H loss from adsorbed HCOOH to give HCOO* and H* on Ir(211) after preadsorption of 1.6 C5H5 per nm², lateral cell area: 1.82 nm² by rev-vdW-DF2 (remark: this method missed its lab check on clean surfaces' barriers; any barrier to entering the layer is left out) => transition-state level on the energy profile, with the gas-phase reactant as zero -0.92 eV
cleavage reaction N2H4(a) → 2 NH2(a) on the PF3-covered Rh(111) facet (3.0 PF3 per square nanometre), lateral cell area: 1.01 nm² by optB88-vdW//rev-vdW-DF2 (remark: the same calculation in rev-vdW-DF2 missed its lab check on clean surfaces' barriers; any barrier to entering the layer is left out) => transition-state level on the energy profile, with the gas-phase reactant as zero -1.35 eV
the reaction HI* → H* + I* on Ru(0001) precovered with 1.3 PhEt per nm², 1.59 nm² cell, PhEt: ethylbenzene by rev-vdW-DF2 (remark: this method missed its lab check on clean surfaces' barriers; any barrier to entering the layer is left out) => transition-state level on the energy profile, with the gas-phase reactant as zero -0.61 eV
the reaction Al(EtCp)(CH3)2* → Al(EtCp)(CH3)* + CH3* on Al/Ru-terminated RuAl(110) by r²SCAN+rVV10//rev-vdW-DF2 (remark: the same calculation in rev-vdW-DF2 missed its lab check; the slab's lower magnetic state isn't used) => transition-state level on the energy profile, with the gas-phase reactant as zero -3.45 eV
the reaction N2H4* → NH2NH* + H* on Mo(321) precovered with 9.0 CO per nm², 1.11 nm² cell by RPBE//rev-vdW-DF2 (remark: the layer has a lower arrangement that the search missed; counts from the reactant's rearranged layer; the search may have missed a lower arrangement of the layer; any barrier to entering the layer is left out) => transition-state level on the energy profile, with the gas-phase reactant as zero 0.04 eV
the reaction Ti(CH3)Cl3* → TiCl3* + CH3* on Al-terminated γ-TiAl(110) precovered with 17.5 Al per nm², 1.37 nm² cell by RPBE//rev-vdW-DF2 (remark: the path may rise further; only an estimate, as no saddle converged) => transition-state level on the energy profile, with the gas-phase reactant as zero 0.38 eV